Computed values

Within r²SCAN+U, Ca3FeAlSi3O12 (space group Ia-3) is found to have a net magnetic moment μ of 0.00 μB per atom.
TiNaBO₄ (space group I4̄, no. 82) was studied in r2SCAN meta-GGA, where its net magnetic moment μ equals 0.00 μB per atom.
Within r2SCAN meta-GGA, Au₃Zr₄ (space group I4/mmm, no. 139) is found to have a net magnetic moment μ of 0.00 μB per atom.
Within r²SCANh, AgCuAl2Te4 (space group I-4) is found to have a net magnetic moment μ of 0.00 μB per atom.
Within HSE06 hybrid DFT, MgCN2 (space group R-3m) is found to have a net magnetic moment μ of 0.00 μB per atom.
chromium dinitride (space group P6₃/mmc, no. 194) was studied in r2SCAN meta-GGA, where its net magnetic moment μ equals 0.00 μB per atom.
Within r2SCAN meta-GGA, Mg₂Sc₂C (space group P3̄m1, no. 164) (remark: the magnetic order is undecided) is found to have a net magnetic moment μ of 0.17 μB per atom.
Y2PtSi (space group Amm2) was studied in r2SCAN meta-GGA, where its net magnetic moment μ equals 0.00 μB per atom.
Zr₅SrO₁₁ (space group P2₁/c, no. 14) was studied in r2SCAN meta-GGA, where its net magnetic moment μ equals 0.00 μB per atom.
MoSn₃Ti₁₆O₄₀ (space group P1, no. 1) was studied in r2SCAN meta-GGA, where its net magnetic moment μ equals 0.00 μB per atom.
Ti₂CN (space group R3̄m, no. 166) was studied in DFT (PBEsol), where its net magnetic moment μ equals 0.00 μB per atom.
Mg2HgTe3 (space group Cc) was studied in r²SCAN+rVV10, where its net magnetic moment μ equals 0.00 μB per atom.
silver aluminum sulfide (space group P3m1, no. 156) was studied in r2SCAN meta-GGA, where its net magnetic moment μ equals 0.00 μB per atom.
P₂Te₄O₁₃ (space group P2₁/c, no. 14) was studied in r²SCAN+rVV10, where its net magnetic moment μ equals 0.00 μB per atom.
AuCu₄Th (space group F4̄3m, no. 216) was studied in DFT (PBEsol), where its net magnetic moment μ equals 0.00 μB per atom.
YGe₆₄ (space group P4̄3m, no. 215) was studied in r2SCAN meta-GGA, where its net magnetic moment μ equals 0.00 μB per atom.
Within r2SCAN meta-GGA, full-Heusler ZrCo₂Si is found to have a net magnetic moment μ of 0.50 μB per atom.
MoMn₇Li₁₆Te₈O₄₈ (space group R3, no. 146) was studied in HSE06 hybrid DFT, where its net magnetic moment μ equals 0.29 μB per atom.
Tl2WO4 (space group P-3m1) was studied in r2SCAN meta-GGA, where its net magnetic moment μ equals 0.00 μB per atom.
Sc4AsTe3 (space group Cmmm) was studied in DFT (PBEsol), where its net magnetic moment μ equals 0.00 μB per atom.
Within r2SCAN meta-GGA, Sn₅Sr₃ (space group Cmcm, no. 63) is found to have a net magnetic moment μ of 0.00 μB per atom.
Hf3Nb2Ga3 (space group P63/mcm) was studied in r2SCAN meta-GGA, where its net magnetic moment μ equals 0.00 μB per atom.
InMg₅ (space group R32, no. 155) was studied in r2SCAN meta-GGA, where its net magnetic moment μ equals 0.00 μB per atom.
Within r²SCAN+rVV10, rubidium hexachloroantimonate(V) (space group C2/c, no. 15) is found to have a net magnetic moment μ of 0.00 μB per atom.
Na4SeO5 (space group P-1) was studied in r2SCAN meta-GGA, where its net magnetic moment μ equals 0.00 μB per atom.
Within r²SCAN+rVV10, NbHf₂Ge₂ (space group P4/mbm, no. 127) is found to have a net magnetic moment μ of 0.00 μB per atom.
Within HSE06+D3, Sm₂O₂Te (space group I4/mmm, no. 139) (remark: 4f moments left out) is found to have a net magnetic moment μ of 0.00 μB per atom.
Within r²SCAN+D4, SbAsTe3 (space group R3m) is found to have a net magnetic moment μ of 0.00 μB per atom.
Within DFT (PBEsol), Sc₄Sr₃O₉ (space group R3, no. 146) is found to have a net magnetic moment μ of 0.00 μB per atom.
Within r2SCAN meta-GGA, Ga₂Zr₂Mg (space group P4/mbm, no. 127) is found to have a net magnetic moment μ of 0.00 μB per atom.
MnGe₂Te₄ (space group R3̄m, no. 166) was studied in r²SCAN+U+rVV10, where its net magnetic moment μ equals 0.00 μB per atom.
nickel digermanide (space group Cmce, no. 64) was studied in revTPSS, where its net magnetic moment μ equals 0.00 μB per atom.